First-principles data

Formula, System, Theory, Remark, Result
CH2OH on the (321) surface of molybdenum precovered with 7.2 chlorine atoms per nm², 1.11 nm² cell, optB88-vdW//rev-vdW-DF2, the same calculation in rev-vdW-DF2 missed its lab check on clean surfaces, "formation energy (against CH4(g), H2O(g) and H2(g)) 0.89 eV; change in adsorption energy from the clean surface (positive if weaker) 0.60 eV"
nitrogen vacancy (V_N) in the vicinity of the Si3N4/Si(111) interface, "1.2 Å into the amorphous Si3N4 from interface 1, at a site bonded to 3 Si, Fermi level at the VBM of Si, against N2 molecules", HISS, one site in one model; the defect moves or rebonds away from this site; not checked against measurements, formation energy (charge +1) 2.55 eV
near-interface H interstitial in HfO2/Ge(001), "3.9 Å into the Ge from interface 1, the upper (001) face of Ge against HfO2, bonded to 1 Ge at charge +1, bonded to 1 Ge at charge -1, Fermi level at the VBM of Ge, against H2 molecules", HSE, one site in one model; not checked against measurements, formation energy (charge 0) 1.48 eV
SiH3 adsorbed on Ru/Si-terminated CsCl-type RuSi(110) precovered with 8.2 CH3 per nm², 0.97 nm² cell, r2SCAN+rVV10//rev-vdW-DF2, "the same calculation in rev-vdW-DF2 missed its lab check on clean surfaces; the surface itself rearranges; the layer rearranges into a higher form than its reference, and a lower one may exist", formation energy (against SiH4(g) and H2(g)) -0.42 eV; change in adsorption energy from the clean surface (positive if weaker) 1.04 eV
Hf(HCl)Cp2(NH)Cl adsorbed on Hf/N-terminated HfN(100), -, RPBE//rev-vdW-DF2, "the same calculation in rev-vdW-DF2 missed its lab check; an adsorbate's ring lies on the surface, and has nearly left its metal", "formation energy (against Hf(s), CH4(g), HCl(g), NH3(g) and H2(g)) 9.30 eV"
"O-site vacancy in amorphous quaternary In–Hf–Zn–O, In:Hf:Zn = 3:1:2", "mean over sites, Fermi level at the conduction band minimum, against ½O2", r²SCAN, a learned potential made the glass; not checked against measurements, formation energy (charge +2) 3.01 eV
"SiHI2 on CH3O-covered, Si-terminated TaSi2(10-12) (CH3O coverage 7.9 nm⁻²)", 1.53 nm² cell, optB88-vdW//rev-vdW-DF2, the same calculation in rev-vdW-DF2 missed its lab check on clean surfaces; the surface itself rearranges; the layer rearranges into a lower form than its reference; the search may have missed a lower arrangement of the layer; may include a further rebuilding of the surface, "formation energy (against HI(g), SiH4(g) and H2(g)) -1.56 eV"
CH2C(C)CH2 adsorbed on Al-terminated D023-ZrAl3(110), -, RPBE//rev-vdW-DF2, the same calculation in rev-vdW-DF2 missed its lab check, formation energy (against CH4(g) and H2(g)) 5.33 eV
fluorine interstitial (F_i) in amorphous In2O3, "at a site where it rests at charge -1 as a fluoride ion, with F bonded to In at 2.21 Å, In at 2.22 Å, In at 2.44 Å, Fermi level at the conduction band minimum, against ½F2", HSE06 (relaxed in HSE06), a learned potential made the glass; not checked against measurements; one site in one model, formation energy (charge -1) -2.90 eV
near-interface H interstitial at SiO2 on GaN(1-100), "2.9 Å into the amorphous SiO2 from interface 2, bonded to 1 O at charge +1, bonded to 2 Ga at charge -1, Fermi level at the VBM of GaN, against H2 molecules", HISS, one site in one model; its depth differs with its charge; not checked against measurements, formation energy (charge +1) -3.05 eV; formation energy (charge -1) 5.20 eV
interstitial H near the interface of pseudomorphic Ge on Si(001), "0.0 Å into the Si from interface 1, bonded to 1 Ge + 1 Si at charge +1, bonded to 1 Si at charge -1, Fermi level at the VBM of Ge, against H2 molecules", HSE, one site in one model; not checked against measurements, formation energy (charge +1) 1.79 eV; formation energy (charge 0) 1.92 eV; formation energy (charge -1) 1.59 eV
interstitial O near the interface of amorphous Al2O3 on amorphous In3GaZn2O8, "2.6 Å into the amorphous In3GaZn2O8 from interface 2, bonded to 1 O + 1 Zn at charge +1, bonded to 1 Ga + 1 In + 1 Zn at charge -2, Fermi level at the VBM of amorphous In3GaZn2O8, against O2 molecules", r²SCAN, one site in one model; not converged with the cell's size; not checked against measurements, formation energy (charge +1) 0.75 eV